Computed values

ZnAgSr₄ (P4/mmm) by DFT-r2SCAN -> interband ε2 at 3 eV 3.9, interband ε2 at 5 eV 3.2
Zn₃Cu (P6₃/mmc) by DFT-r2SCAN -> interband ε2 at 3 eV 21, interband ε2 at 5 eV 4.2